Simulation summary

- NaAgCl2 (sodium silver chloride) (space group P4/mmm, #123), substitutional Se impurity at the Cl site (Se_Cl) (next to 4 Ag and 2 Na), 1 in every 16 substituted: DFT (PBEsol) substitution energy E_sub 1.75 eV
- TiPBr (space group Pmmn, #59), substitutional Sc impurity at the Ti site (Sc_Ti), 1 in every 8 substituted: vdW-DF-cx (remark: doubtful: the average over energy may be far from the value at the Fermi level itself, and can even change the other way) DOS within ~0.4 eV of EF 0.268 states/eV per atom
- AlScGaN3 (aluminum scandium gallium nitride) (space group I4mm, #107), (1 1 0)-oriented surface, slab thickness = 4.3 Å: PET-OMat-S (machine-learned potential) surface energy 0.87 J m⁻²
- (1 1 0)-oriented thortveitite-type V2Zn2O7 surface, slab thickness = 10.1 Å: DFT (r2SCAN) theoretical direct gap Eg,dir 2.813 eV
- CaCd2As2 (calcium cadmium arsenide) (space group P-3m1, #164), (11-20)-oriented surface, slab thickness = 8.7 Å: DFT (PBEsol) mean nearest-neighbour distance 2.721 Å, film thickness measured between the outermost atomic centers 6.896 Å, shortest interatomic distance 2.654 Å
- 4H-SnS2 (space group P63mc, #186), two-dimensional (2D) nanosheet, 2 ML: PBE+D2 VBM depth below vacuum 6.71 eV; vs experiment: SnS2 (P-3m1): ionisation energy = 6.44 eV (single crystal, 300 K, slight surface contamination, possible band bending, XPS)
- SiGe3O8 (space group P3m1, #156): SevenNet-l3i5 (machine-learned potential) (remark: doubtful: the cell and its end members may not have kept one structure) E_mix (ref. SiO2 and GeO2, both P63/mmc) 7.599 meV atom⁻¹
- Al2Ga2SbAs3 (space group Fmm2, #42): DFT (PBEsol) mass density 4.623 g cm⁻³, mean nearest-neighbour distance 2.480 Å, a 8.193 Å, length of lattice vector b 8.194 Å, length of lattice vector c 11.55 Å, average distance from Sb to its 4 nearest neighbors 2.619 Å